Computed values

[DFT (PBEsol)] PdAu2Cu2Zn2, (001) film, about 12 Å thick (on the ordered crystal's own axes), with Cd for the outermost Au: average nearest-neighbor distance = 2.629 Å, distance between the outermost atomic planes = 11.73 Å, distance from a substituted site to the nearest host atom in the film = 2.757 Å
[DFT (LDA)] Ge3SSeTe (space group Cm), (010) surface, 7.9 Å film: EA = 4.33 eV